{"compound": "SnCd2Cs2Te4", "space_group": "C2/m", "method": "SevenNet-l3i5 (machine-learned potential)", "remark": "without LO-TO splitting", "highest zone-center phonon frequency [cm-1]": 138}
{"compound": "Pd2In", "space_group": "Pnma", "method": "HSE", "density of states within about 0.4 eV of the Fermi level [states/eV per atom]": 0.307}
{"compound": "HgMgSe2(100) surface", "space_group": "Pna2_1", "system": "14.8 Å film", "method": "TM", "ionization energy [eV]": 5.81}
{"compound": "IrTa", "space_group": "Pmma", "system": "Sb atom occupying a Ta lattice site (SbTa) (site 1 of 2), 1 in 12", "method": "GGA-PBEsol", "substitution energy [eV]": 1.67}
{"compound": "Y6As2SbBi3", "space_group": "P-1", "system": "Ca substituting for Y (next to 3 As and 3 Bi), 1 in 18", "method": "HSE", "substitution energy [eV]": 0.86}
{"compound": "InCuAu3(110) surface", "space_group": "P2_1/c", "system": "8.7 Å film", "method": "HSE", "computed band gap [eV]": 0.00}
{"compound": "GaFeMn2", "space_group": "Fm-3m", "system": "neutral vacant Ga site (VGa), 32-atom cell, from the pure elements", "method": "GGA-PBEsol", "formation energy [eV]": 2.62}
{"compound": "BiSbTe2Se", "system": "neutral Se-on-Sb antisite (next to 1 Se and 5 Te) in a sheet, 20-atom cell", "method": "GGA-PBEsol", "remark": "doubtful", "work function [eV]": 5.08}
{"compound": "Cr2Ir", "space_group": "Fd-3m", "system": "neutral O interstitial, 24-atom cell", "method": "GGA-PBEsol", "density of states within about 0.4 eV of the Fermi level [states/eV per atom]": 0.800}
{"compound": "SnAg2Au(100) surface", "space_group": "I-4m2", "system": "6.5 Å film", "method": "MS-PBEl", "work function [eV]": 4.19}
{"compound": "Y5AsSb4(100) surface", "space_group": "I4/mmm", "system": "8.6 Å film", "method": "GGA-PBEsol", "density of states within about 0.2 eV of the Fermi level [states/eV per atom]": 0.275}
{"compound": "PtIrSc2", "space_group": "P4/mmm", "method": "N12", "remark": "doubtful", "density of states within about 0.2 eV of the Fermi level [states/eV per atom]": 0.490}
{"compound": "Y3O4Br", "space_group": "Cmcm", "system": "I atom occupying a Br lattice site (IBr), 1 in 4", "method": "RS-DDH", "computed widest gap near the Fermi level [eV]": 6.508, "computed gap between filled and empty levels [eV]": 6.508}
{"compound": "FeZr5Sb3", "space_group": "P6_3/mcm", "system": "Pb atom occupying a Sb lattice site (PbSb), 1 in 12", "method": "PBEsol+DMFT", "largest instantaneous moment of a d shell [μB]": 1.962}
{"compound": "Ga4PtIr3", "space_group": "P4/mmm", "method": "r²SCAN", "lattice constant a [Å]": 2.908, "lattice constant c [Å]": 13.37}
{"compound": "SnPb4S5(010) surface", "space_group": "C2/m", "system": "4.1 Å film", "method": "GGA-PBEsol", "ionization energy [eV]": 4.77}
{"compound": "SnF3(001) surface", "space_group": "Fm-3m", "system": "13.0 Å film", "method": "LDA", "electron affinity [eV]": 5.32}
{"compound": "ZnZr5(110) surface", "space_group": "P4/mmm", "system": "8.9 Å film", "method": "HSE", "computed band gap [eV]": 0.00}
{"compound": "chalcostibite CuSbS2", "space_group": "Pnma", "system": "Mn substituting for Sb, 1 in 8", "method": "r2SCAN+rVV10", "net spin moment of the cell [μB]": 4.002, "largest spin moment on one atom [μB]": 4.170}
{"compound": "Ti2Pt3", "space_group": "Cmcm", "system": "(010) surface, 4.7 Å film", "method": "r²SCAN", "work function [eV]": 4.55}
{"compound": "GaNi5Ir2(110) surface", "space_group": "Fmmm", "system": "10.4 Å film", "method": "GGA-PBEsol", "density of states within about 0.2 eV of the Fermi level [states/eV per atom]": 1.548}
{"compound": "Zn4FeZr", "space_group": "F-43m", "method": "r²SCAN", "lattice constant a [Å]": 6.979}
{"compound": "NiHf2C(001) surface", "space_group": "Cmcm", "system": "6.7 Å film", "method": "r²SCAN", "mean distance to the nearest neighbour [Å]": 2.270, "distance between the film's outermost nuclei [Å]": 5.562, "shortest distance between two atoms [Å]": 2.154}
{"compound": "In3CuRh2La3(10-10) surface", "space_group": "P-62m", "system": "6.5 Å film", "method": "vdW-DF2", "remark": "doubtful: it includes the strain energy of another functional's geometry", "surface energy [J/m2]": 0.80}